Simulation summary

At the r2SCAN+rVV10 level, a gain peak (mostly the O-H stretch of OH bonded to Si; the higher in wavenumber of 2 such) in the infrared difference spectrum (after less before, reacting groups only, field normal to the surface, 20 cm-1 line width) of the step O-SiMe3* + Al2Me6 → O-Al2Me5* + SiMe4 (earlier: SiMe3(NMe2) binds at O-H and loses NMe2 as HNMe2) on hydroxylated α-cristobalite SiO₂(101) (single silanols, 4.9 OH/nm²) (1.6 nm² supercell) (remark: such values missed their lab check in r2SCAN+rVV10; the product may have lower forms) shows a harmonic wavenumber of 3844 cm-1.
At the rev-vdW-DF2 level, the band of the scissor of CH2 bonded to two C (one mode per cell) at the reacting site after the step O-H* + Ru(EtCp)(dmpd) → O-Ru(EtCp)* + Hdmpd (dmpd = 2,4-dimethylpentadienyl) on hydroxylated (1̄11)-oriented monoclinic HfO₂ surface with 2.3 × 10¹⁴ terminal and 2.3 × 10¹⁴ bridging OH per cm² (1.3 nm² supercell) (remark: such values missed their lab check in r2SCAN+rVV10; the product may have lower forms) shows a harmonic wavenumber of 1410 cm-1.